| compound | theory | remark | result |
|---|---|---|---|
| silver subfluoride (01-11) (P-3m1) deposited on SrN2O6 (110) (Pa-3) | r2SCAN+rVV10 | this method failed a lab check: work of separation | work of separation 0.442 J/m² |
| Ni3Sn4 (20-1) (C2/m) deposited on hafnium silicate (100) (I4_1/amd) | r2SCAN+rVV10 | - | shortest distance across 1.99 Å; interface dipole -0.0503 eV |
| amorphous Ga0.7Hf0.3O1.65–4H-SiC interface | r2SCAN with hybrid band edges | a learned potential made the glass | hole barrier 2.23 eV |
| aluminum (110) (Fm-3m) deposited on RbTbS2 (10-14) (R-3m), coincidence cell 2 | r2SCAN+rVV10 | this method failed a lab check: work of separation | work of separation 0.503 J/m² |
| Zn0.625Cd0.375S0.8125Se0.1875/Zn0.5Cd0.5S on Zn0.5Cd0.5S(001) | HSE06 + spin-orbit coupling | - | electron barrier from the first layer into the second -0.0818 eV; hole barrier from the first layer into the second 0.180 eV; calculated first layer's gap 2.50 eV; calculated second layer's gap 2.60 eV |
| I-42d AgGaSe2(101) on Pn-3m Cu2O(110) | r2SCAN+rVV10 | - | work of separation 0.940 J/m²; shortest distance across 2.22 Å; interface dipole 0.137 eV |
| gallium arsenate (0001) (P3_121) contacted by lanthanum hexaboride (111) (Pm-3m) | r2SCAN+rVV10 with HSE06 band edges | this method failed a lab check: a barrier's change between two metals on one substrate | electron barrier 0.361 eV; hole barrier 4.95 eV |
| P63/mmc TaS2(0001) on I4/mmm Ba3In2O6(001) | r2SCAN+rVV10 with HSE06 band edges | this method failed a lab check: a barrier's change between two metals on one substrate | electron barrier 1.59 eV; hole barrier 0.524 eV |